First-principles data

DFT (LDA) predicts that Br substituting for At (2-fold site) in a sheet of LaAt3 (1 in 24) (remark: doubtful: it includes the strain energy of another functional's geometry) has a substitution energy E_sub of -1.14 eV.
r2SCAN+rVV10 predicts that the point defect Pb_Bi in a sheet of Bi1 Si1 Te3 (1 in 6) (remark: doubtful: it includes the strain energy of another functional's geometry) has a substitution energy E_sub of 0.19 eV.
DFT-PBEsol gives the point defect N_C in C1 Ca1 Ge2 Mo2 [P4/mmm] (1 in 4) a substitution energy E_sub of -1.30 eV.
DFT-r2SCAN gives the point defect Br_Cl in potassium hexachloromanganate(II) (K₄MnCl₆) [Im3̄m] (1 in 18) a substitution energy E_sub of 0.36 eV.
DFT-r2SCAN gives the point defect Co_Pt in L12 PtCu₃ (1 in 8) a substitution energy E_sub of 1.10 eV.
TM gives the point defect Hg_Zn in Pd1 Pt2 Zn3 Zr3 [P31m] (1 in 9) (remark: doubtful: it includes the strain energy of another functional's geometry) a substitution energy E_sub of 0.26 eV.
DFT-PBEsol predicts that the point defect Co_Ni in Cu1 Ni1 Sb2 Sr2 [P6̄m2] (1 in 4) (remark: doubtful) has a substitution energy E_sub of 0.87 eV.
HSE06+D3(BJ) predicts that Nb substituting for Ti in TiCl2 [Fmm2] (1 in 12) (remark: doubtful: it includes the strain energy of another functional's geometry) has a substitution energy E_sub of 2.23 eV.
DFT-PBEsol predicts that the point defect B_C (4-fold site) in C2 Ge6 Si7 Sn1 [Cm] (1 in 6) has a substitution energy E_sub of -0.70 eV.
DFT-r2SCAN gives the point defect Ag_Bi in trirutile MgBi₂O₆ (1 in 8) a substitution energy E_sub of 5.36 eV.
DFT-HSE06 predicts that the point defect Cu_Mg in Hg3 Mg1 S4 [P4̄3m] (1 in 4) has a substitution energy E_sub of 3.46 eV.
DFT-r2SCAN predicts that the point defect Ge_As in As2 In4 N1 P1 [P4̄2m] (1 in 8) has a substitution energy E_sub of 1.44 eV.
DFT-r2SCAN gives Se substituting for Sb (next to 4 Al) in GaAl3Sb4 [Amm2] (1 in 16) a substitution energy E_sub of 0.06 eV.
DFT-r2SCAN gives the point defect Sn_Te in beryllium telluride (BeTe) [F4̄3m] (1 in 27) (remark: doubtful) a substitution energy E_sub of 3.52 eV.
OFR2 gives Ge substituting for As in Ti4N2AsSb [P-6m2] (1 in 4) (remark: doubtful: it includes the strain energy of another functional's geometry) a substitution energy E_sub of 0.84 eV.
r2SCAN+rVV10 gives the point defect Sn_Al (next to 2 As and 2 P) in Al2 As3 Ga4 P3 [Pm] (1 in 4) a substitution energy E_sub of 2.22 eV.